Compound, Space group, System, Method, Remark, Principal ³¹P hyperfine value (smallest in size) [MHz], Principal ³¹P hyperfine value (middle in size) [MHz], Principal ³¹P hyperfine value (largest in size) [MHz]
zincblende InP, F-43m, "O-for-P substitution, charge 0, spin 1/2, about Td symmetry, nucleus: P with 4 In at 2.55 to 2.58 Å, 4.09 Å from the atom with the most spin, mean of 12 alike", hybrid DFT (HSE06), the isotropic part lacks core polarization, 43.8, 44.7, 62.1